Calculated properties

r2SCAN-D4//ωB97X-D3(BJ) run on the gas-phase dissociative ionization e⁻ + GaH(NH2) → Ga(NH2) + H⁺ + 2 e⁻ (remark: not checked against measurements) finished: thermodynamic threshold energy at 0 K = 15.05 eV
ωB97M-V//ωB97X-D3(BJ) run on gas-phase dissociative ionization e⁻ + SeCl(NMe2) → Se(NMe2) + Cl⁺ + 2 e⁻ (remark: not checked against measurements) finished: thermodynamic threshold energy at 0 K = 15.54 eV